Computed values

compound; space group; functional; calculated energy gap [eV]
CuGa3O5; C2/m; r2SCAN+U+rVV10; 1.07
monoclinic Cs2Li3WAs3Se; Pc, no. 7; r2SCAN; 0.82
triclinic NaGdCd10O8S4; P1, no. 1; HSE06; 1.61
monoclinic SnSi23O48; C2, no. 5; r2SCAN; 5.32
orthorhombic CdSe2; Pbca, no. 61; r2SCANh; 1.27
NaInSnTeSe6; C2; DD-RSH-CAM with spin-orbit coupling; 1.29
tetragonal KSr2Mg2S2F5; I4/mmm, no. 139; HSE06; 4.02
Ni21Pd7B; R-3; r2SCAN; 0.00